Simulation summary

## ordered Cd0.25Hg0.75Te (space group R3m), (11-20) surface plane, 4.6 Å thick film
DFT-LDA results
computed E_gap: 1.8 eV

## hexagonal TaB2
GGA-PBEsol results
formation energy: -0.7 eV/atom
experiment: formation enthalpy = -209.3 kJ/mol (hexagonal)

## SrSiBi2O8 (space group P-3)
GAM results
remark: doubtful: the cell is unstable against strain in DFT
single-crystal elastic constant C11: 60.56 GPa
single-crystal elastic constant C12: 26.24 GPa
single-crystal elastic constant C13: 40.79 GPa
single-crystal elastic constant C33: -35.23 GPa
single-crystal elastic constant C44: 26.89 GPa

## CaZnGe (space group P63/mmc), neutral Zn antisite on the Ge site, 24 atoms/cell
DFT-LDA results
DOS within ~0.4 eV of EF: 0.292 states/eV per atom

## ZrCuGe (space group P4/nmm), (001) surface plane, 20.0 Å thick film
r2SCAN meta-GGA results
surface energy: 2.0 J m⁻²

## Pb7S3Se4 (space group C2/m), neutral S vacancy (site 2 of 2), 42-atom cell
HSE06 hybrid DFT results
average outward breathing displacement of the defect's nearest neighbours: -0.056 Å
largest displacement of a host atom: 0.087 Å

## TiNbCN (space group I41md), substitutional Ta impurity at the Nb site, sublattice concentration 1/8
r²SCAN+SOC results
remark: doubtful: it includes the strain energy of another functional's geometry
substitution energy: -0.1 eV

## Y8NSe3S3 (space group R-3m), neutral Y self-interstitial, 30 atoms/cell
HSE06 hybrid DFT results
DOS within ~0.4 eV of EF: 0.352 states/eV per atom

## AgCu2PS4 (space group Pmn21), Co substituting for P, 1 in 4
PBEsol+DMFT results
max. long-lived d moment (PM state): 0.165 Bohr magnetons
instantaneous d-shell moment (maximum over sites): 1.441 Bohr magnetons

## MgHgZn6S4Te4 (space group Pm)
vdW-DF-cx results
remark: doubtful: it includes the strain energy of another functional's geometry
formation energy: -0.6 eV/atom

## IrCo3Si2 (space group Pmc21), neutral O interstitial, 24 atoms/cell
SOGGA results
DOS within ~0.4 eV of EF: 0.858 states/eV per atom
near-EF spin polarization: -23.28 %
total spin moment per cell: 6.878 Bohr magnetons
largest on-site spin moment: 0.950 Bohr magnetons

## MgLaNi2Si2 (space group P-3m1), (11-20) surface plane, 4.1 Å thick film
r2SCAN meta-GGA results
surface energy: 1.3 J m⁻²